| compound | symmetry | system | method | theoretical direct gap E_g,dir [eV] |
|---|---|---|---|---|
| orthorhombic ordered Cd0.5Zn0.5O | Pmmm, #47 | at 8 GPa | HISS | 2.692 |